α-quartz SiO2(0001) with 9.7 geminal silanols per nm², F atom (bonded to Ti; accepting an H bond from O; one of 4 alike) of intact adsorbed TiF4, coverage 0.70 per nm² | r2SCAN ΔSCF on r2SCAN+rVV10 geometries (remark: its lab check passed, but had no case like this) | E_B(F 1s) (adsorbate-free surface E_vac = 0, calibrated to one experimental line): 690.27 eV
the (22-43)[1-100] symmetric tilt grain boundary in hcp Zr | r2SCAN (remark: r2SCAN puts another bulk phase lower; may depend on the cell's size; the boundary is a wide layer) | r_void,max (void center to nearest nucleus): 2.25 Å